We ran r²SCAN on KYb(NH2)4 [C2/c] and found that its energy of formation is -0.56 eV/atom. When Ca₂Au₃ZnAl₄ [P-4m2] is calculated with r²SCAN, the energy of formation is -0.61 eV/atom. When C₁₀H₆CuN₆O₈ [P-1] is calculated with r2SCAN+rVV10, the energy of formation is -0.25 eV/atom. When RbNa₂PuI₆ [R3] is calculated with r2SCAN+U, the energy of formation is -1.52 eV/atom. When Sc₃CoCu [Fmmm] is calculated with r²SCAN, the energy of formation is -0.17 eV/atom. We ran r²SCAN on Ca2Ni5Cu5 [Pmmm] and found that its energy of formation is -0.10 eV/atom. We ran r²SCAN on Sr₂Zn₅Ge₃ [P4mm] and found that its energy of formation is -0.42 eV/atom. We ran r²SCAN on Co₂RhIrSe₈ [P2/m] and found that its energy of formation is -0.38 eV/atom. When Cs₂ReBr₄Cl₂ [C2/m] is calculated with r2SCAN+rVV10, the energy of formation is -1.39 eV/atom. We ran r²SCAN on Pd5Cu2Au5 [C2/m] and found that its energy of formation is -0.11 eV/atom. We ran r²SCAN on CeZnAsN [R-3m] and found that its energy of formation is -1.14 eV/atom. We ran r²SCAN on TiNi2Pt8 [C2/m] and found that its energy of formation is -0.37 eV/atom. When I2BrCl [Cmc21] is calculated with r2SCAN+rVV10, the energy of formation is -0.12 eV/atom. When Cs₂LiNbSe₄ [Fddd] is calculated with r2SCAN+rVV10, the energy of formation is -1.34 eV/atom. We ran r²SCAN on TaZn₂In [P4/mmm] and found that its energy of formation is 0.00 eV/atom. We ran r²SCAN on Ta₂Nb₃Mo₂ [C2/m] and found that its energy of formation is -0.09 eV/atom.